DFT results

Task: estimate the PBEsol result for Fe2W2Ni in Cmmm.
Answer: mean distance from W to its 8 nearest neighbours 2.570 Å